{"formula": "low-density SiO2 glass", "case": "reaction Si-O + NH3 → Si-NH2 + H-O of one molecule with one Si-O bond, mean over 3 typical bonds", "xc": "r²SCAN+rVV10", "remark": "barely checked against measurements; the glass is a bond-switching model; probably about 0.2 eV too low, to judge by coupled cluster on molecules; at some sites the starting state may be no true minimum; at some sites it includes the molecule's move from another atom, where it may react more easily", "activation barrier (from the molecule's lowest state beside the bond) [eV]": 2.08}